{"formula": "Fm-3m NiSi2(111) on P-3m1 MgAl2C2(0001)", "xc": "r²SCAN+rVV10 with HSE06 band edges", "remark": "this method failed a lab check: a barrier's change between two metals on one substrate", "n-type SBH [eV]": 1.90, "p-type SBH [eV]": 0.625}
{"formula": "single-layer PtS2/TaSe2", "xc": "r²SCAN+rVV10 with HSE06 band edges", "remark": "this method failed a lab check: a barrier's change between two contacts, against spectra", "n-type SBH [eV]": 1.29, "p-type SBH [eV]": 1.36}
{"formula": "Cu(100) (Fm-3m) on a TaON(100) (P21/c) substrate", "xc": "r²SCAN+rVV10 with HSE06 band edges", "remark": "this method failed a lab check: a barrier's change between two metals on one substrate", "n-type SBH [eV]": 0.367, "p-type SBH [eV]": 2.71}
{"formula": "AlAs(110) covered by TiSi2", "xc": "r²SCAN with HSE06 band edges", "remark": "this method failed a lab check: a barrier's change between two contacts on one III–V crystal; this method failed a lab check: a barrier's change between two nitrides or other such compounds on Si or Ge", "n-type SBH [eV]": 0.876, "p-type SBH [eV]": 1.12}
{"formula": "NiAl(110) (Pm-3m) on a Si2N2O(110) (Cmc21) substrate", "xc": "r²SCAN+rVV10 with HSE06 band edges", "remark": "this method failed a lab check: a barrier's change between two metals on one substrate", "n-type SBH [eV]": 4.06, "p-type SBH [eV]": 2.59}
{"formula": "SmRh(100) (Pm-3m) on a CaO(100) (Fm-3m) substrate", "xc": "r²SCAN+rVV10 with HSE06 band edges", "remark": "this method failed a lab check: a barrier's change between two metals on one substrate; 4f levels left out", "n-type SBH [eV]": 2.02, "p-type SBH [eV]": 3.29}
{"formula": "Ag(111) (Fm-3m) on a MoS2(0001) (R3m) substrate", "xc": "r²SCAN+rVV10 with HSE06 band edges", "remark": "this method failed a lab check: a barrier's change between two metals on one substrate", "n-type SBH [eV]": 0.373, "p-type SBH [eV]": 1.04}
{"formula": "I41/amd Sn(100) on Pm-3m SrTiO3(100)", "xc": "r²SCAN+rVV10 with HSE06 band edges", "remark": "this method failed a lab check: a barrier's change between two metals on one substrate", "n-type SBH [eV]": 0.448, "p-type SBH [eV]": 2.89}
{"formula": "Im-3m Nb(100) on P41212 TeO2(101)", "xc": "r²SCAN+rVV10 with HSE06 band edges", "remark": "this method failed a lab check: a barrier's change between two metals on one substrate", "n-type SBH [eV]": 1.16, "p-type SBH [eV]": 2.96}
{"formula": "Fm-3m Ag(111) on R-3c CaCO3(10-11)", "xc": "r²SCAN+rVV10 with HSE06 band edges", "remark": "this method failed a lab check: a barrier's change between two metals on one substrate", "n-type SBH [eV]": 3.60, "p-type SBH [eV]": 3.53}
{"formula": "Ge(111) covered by Mg", "xc": "r²SCAN with HSE06 band edges", "n-type SBH [eV]": 0.526, "p-type SBH [eV]": 0.126}
{"formula": "LaCd(110) (Pm-3m) on an InSe(0001) (P63/mmc) substrate, lattice match 2", "xc": "r²SCAN+rVV10 with HSE06 band edges", "remark": "this method failed a lab check: a barrier's change between two metals on one substrate", "n-type SBH [eV]": 0.446, "p-type SBH [eV]": 0.676}
{"formula": "ZrTe3(10-1) (P21/m) on an AlP(110) (F-43m) substrate", "xc": "r²SCAN+rVV10 with HSE06 band edges", "remark": "this method failed a lab check: a barrier's change between two metals on one substrate", "n-type SBH [eV]": 1.02, "p-type SBH [eV]": 1.25}
{"formula": "C(0001) (P63/mmc) on a CaUO4(01-12) (R-3m) substrate", "xc": "r²SCAN+rVV10 with HSE06 band edges", "remark": "this method failed a lab check: a barrier's change between two metals on one substrate", "n-type SBH [eV]": 0.725, "p-type SBH [eV]": 2.86}
{"formula": "HfN(100) (Fm-3m) on a Cs2ZrCl6(100) (Fm-3m) substrate", "xc": "r²SCAN+rVV10 with HSE06 band edges", "remark": "this method failed a lab check: a barrier's change between two metals on one substrate", "n-type SBH [eV]": 0.408, "p-type SBH [eV]": 4.52}
{"formula": "monolayer Sb2Te3 on Pd(111)", "xc": "r²SCAN+rVV10 with HSE06 band edges", "remark": "this method failed a lab check: a barrier's change between two contacts, against spectra", "n-type SBH [eV]": 0.0133, "p-type SBH [eV]": 0.721}